Cl4CoCs2F2 in I4/mmm
functional: PBEsol
remark: doubtful: the cell and its end members may not have kept one structure
mixing energy relative to Cs2CoF6 and Cs2CoCl6 in the Fm-3m structure: 24.20 meV/atom